First-principles data

diamond cubic elemental silicon, substitutional Ni atom, charge -2, spin 1, about C3v symmetry, nucleus: Si with 4 Si at 2.33 to 2.36 Å, 3.75 Å from the atom with the most spin, mean of 3 alike by HSE06 (remark: the isotropic part lacks core polarization) -> principal ²⁹Si hyperfine value (smallest in size) -8.91 MHz, principal ²⁹Si hyperfine value (middle in size) -8.99 MHz, principal ²⁹Si hyperfine value (largest in size) -13.3 MHz